Q: What does r²SCAN on HSE06 geometries give for the complex formed by carbon on the oxygen site and titanium on the zirconium site in monoclinic ZrO2 [P21/c, no. 14] (charge +1, spin 1/2, on the O site with 3 Zr at a mean 2.09 Å, about C1 symmetry, nucleus: Ti with 1 C at 1.97 Å and 6 O at 1.98 to 2.28 Å, part of the defect, 1.97 Å from the atom with the most spin) (remark: transition-metal guests' couplings missed their lab check; this charge is never the stable one; the orbital term is left out, and may be large; in a test radical the isotropic part was over 25% off the all-electron value)?
A: The A_dip(⁴⁷Ti) (A∥ = A_iso + 2A_dip) is 2.43 MHz.

Task: estimate the PBEsol on HSE06 geometries result for the complex formed by phosphorus on the silicon site and titanium on the hafnium site in zircon-type HfSiO4 (charge -1, spin 1, about Cs symmetry, nucleus: Ti with 7 O at 2.13 to 2.46 Å, part of the defect and with the most spin) (remark: transition-metal guests' couplings missed their lab check; the orbital term is left out, and may be large).
Answer: A_dip(⁴⁷Ti) (A∥ = A_iso + 2A_dip) -6.11 MHz

Task: estimate the r²SCAN on HSE06 geometries result for the complex formed by titanium on the hafnium site and zirconium on the hafnium site in ferroelectric orthorhombic HfO2 (charge -2, spin 1, about C1 symmetry, nucleus: Ti with 7 O at 2.15 to 2.40 Å, part of the defect and with the most spin) (remark: transition-metal guests' couplings missed their lab check; the electron may be partly the host's own; the orbital term is left out, and may be large; in a test radical the isotropic part was over 25% off the all-electron value).
Answer: A_dip(⁴⁷Ti) (A∥ = A_iso + 2A_dip) -1.66 MHz

Q: What does PBEsol on HSE06 geometries give for the complex formed by phosphorus on the silicon site and titanium on the silicon site in β-Si3N4 [P63/m, no. 176] (charge 0, spin 1/2, about C1 symmetry, nucleus: Ti with 4 N at 1.91 to 1.98 Å, part of the defect and with the most spin) (remark: transition-metal guests' couplings missed their lab check; the orbital term is left out, and may be large)?
A: The A_dip(⁴⁷Ti) (A∥ = A_iso + 2A_dip) is -12.1 MHz.